{"compound": "(0001) surface of β-Si3N4 bearing 6.0 NH2 and 6.0 NH per square nanometer", "system": "band of the antisymmetric Si-N stretch of N bonded to Hf and two Si (one mode per cell) at the reacting site before the step N-HfCl(NH2)2* + NH3 → N-Hf(NH2)3* + HCl (earlier: HfCl4 binds at N-H and loses Cl as HCl, then NH3 replaces the grafted group's Cl with NH2, releasing HCl (twice)), in-plane cell area of 1.5 nm²", "method": "r²SCAN+rVV10", "remark": "not checked against measurements", "infrared intensity (per cell, field normal to the surface) [km/mol]": 63}
{"compound": "alpha-cristobalite SiO2 (101) surface carrying 4.9 × 10¹⁴ single silanols/cm²", "system": "band of the bend of OH bonded to Hf (the lower in wavenumber of 2 such; one mode per cell) at the reacting site after the step O-Hf(NEtMe)(OH)2* + H2O → O-Hf(OH)3* + HNEtMe (earlier: Hf(NEtMe)4 binds at O-H and loses NEtMe as HNEtMe, then H2O replaces the grafted group's NEtMe with OH, releasing HNEtMe (twice)), in-plane cell area of 1.6 nm²", "method": "PBEsol", "remark": "not checked against measurements; the product may have lower forms; less sure, as it couples to atoms that were held; rough, from few k-points", "infrared intensity (per cell, summed over both in-plane directions) [km/mol]": 130}
{"compound": "Si(001)-(2×1):H surface (termination intact outside the sites involved)", "system": "band of the bend of SiH bonded to two Si (mixed with the bend of H bonded to two Si; the lower in wavenumber of 2 such; one mode per cell) at the reacting site after the step Cl* + H* → HCl(g) (with both atoms from the first of two neighbouring top atoms that aren't dimerised (SiH-Cl and SiH-H); each site atom also has an outer H), in-plane cell area of 2.4 nm²", "method": "r²SCAN+rVV10", "remark": "not checked against measurements; the product may have lower forms", "infrared intensity (per cell, field normal to the surface) [km/mol]": 0.1}